Computed values

At the ωB97M-V//r2SCAN+rVV10 level, NH3 adsorbed on AlN(0001), with NH2 on three in four of the top Al atoms and NH3 on the rest (coverage 1.00 per nm², intact) (remark: not checked against measurements; the slab has an unscreened polarization field) shows an adsorbate binding energy E_b (more negative = stronger binding) of -0.24 eV.